Formula	System	Theory	Remark	Result
Ti-doped Ru(10-10) (one substitutional dopant, site 4.6 Å below the surface)	-	BEEF-vdW on rescaled rev-vdW-DF2 geometries	the same calculation in rev-vdW-DF2 missed its lab check on pure metals	Ti_Ru defect formation energy with chemical potentials from solid Ti and solid Ru -1.09 eV
hydroxylated α-cristobalite SiO2(101) (4.9 single silanols/nm²)	reaction C3H9OSi* + H* → C3H10OSi at a full inhibitor layer of (dimethylamino)trimethylsilane (bound by SiMe3(NMe2) + H* → SiC3H9* + C2H7N; 2.5 per nm²), surface cell area 1.63 nm²	rev-vdW-DF2//r²SCAN+rVV10	r2SCAN+rVV10 missed its lab check on layers' densities and losses	ΔE_rxn to the separated products 4.84 eV
amorphous MoO3 with 4.1 × 10¹⁴ OH/cm² (model of Mo native oxide)	HfCl4 adsorbed on a full inhibitor layer of (dimethylamino)trimethylsilane (bound by SiMe3(NMe2) + H* → SiC3H9* + C2H7N; 2.7 per nm²), at a gas pressure of 10 Pa, in a 1.46 nm² simulation cell	transition-state theory on ωB97M-V//r²SCAN+rVV10	not checked against measurements; one patch of a glass that a learned potential made; with estimated vibrations	base-10 logarithm of the equilibrium fractional coverage of the intact adsorbate at 250 °C, without reactions -3.2
scission of SiICH2CHCH2* into SiCH2CHCH2* and I* on the (011) face of IrSi terminated by Si (axes b < a < c)	-	optB88-vdW//rev-vdW-DF2	not checked against measurements	ΔE of reaction with adsorbates at infinite separation -0.06 eV